Computed values

Formula & System & Method & Remark & Result \\
\hline
atomic F adsorbed on Si(111), with one CH3 on each top Si atom & surface concentration 0.87E14 cm-2 & ωB97M-V//r2SCAN+rVV10 & not checked against measurements; a bond of the surface opens & adsorption energy (negative if bound) -2.78 eV; adsorption energy E$_{ads}$, with ½ E(F$_{2}$) as the adsorbate reference -1.97 eV \\
NO on am-HfO$_{2}$ with a surface OH concentration of 6.7×10¹⁴ cm⁻² & molecular adsorbate, areal density 0.84 nm⁻² & HSE06-D3//r2SCAN+rVV10 & not checked against measurements; one small patch, and a learned potential made the glass & adsorption energy (negative if bound) -0.33 eV \\
AlCl₃ adsorbate on the (101) surface of α-cristobalite SiO₂ with a single silanol coverage of 4.9 per nm² & molecular adsorbate, areal density 0.61 nm⁻² & ωB97M-V//r2SCAN+rVV10 & the same calculation in r2SCAN+rVV10 missed its lab check; counts from the monomer, though the vapour can be largely dimers & adsorption energy (negative if bound) -1.68 eV \\
tricarbonyl(2,3-dimethylbutadiene)ruthenium adsorbed on hydroxylated α-Al2O3(0001), with 15.3 bridging OH per nm² & molecular adsorbate, areal density 0.73 nm⁻² & r2SCAN+rVV10 & not checked against measurements & adsorption energy (negative if bound) -0.76 eV \\
MoO2(acac)2 adsorbed on Mo(111) & acac: acetylacetonate & r2SCAN+rVV10//rev-vdW-DF2 & the same calculation in rev-vdW-DF2 missed its lab check; some starts fell apart, so it may be short-lived & adsorption energy E$_{ads}$ (negative = bound) -7.74 eV; E$_{form}$ using solid Mo and CH$_{4}$, H$_{2}$O and H$_{2}$ gases as references 4.04 eV \\
Ru(EtCp)(dmpd) adsorbed on Ru(10-11) & dmpd: 2,4-dimethylpentadienyl & RPBE//rev-vdW-DF2 & the same calculation in rev-vdW-DF2 missed its lab check & adsorption energy E$_{ads}$ (negative = bound) 0.75 eV; energy of formation from Ru(s), CH$_{4}$(g) and H$_{2}$(g) 16.89 eV \\